Calculated properties

[HSE06] WTlKO4 (C2/m): computed Eg^dir = 5.24 eV, computed band gap including spin-orbit coupling = 4.85 eV